Simulation summary

According to DFT-r2SCAN, α-SnS (space group Pnma) (+1% biaxial strain in the (100) plane) has a longest distance from Sn to its first shell of neighbours of 2.649 Å and a strain normal to the (100) plane of -0.717 %.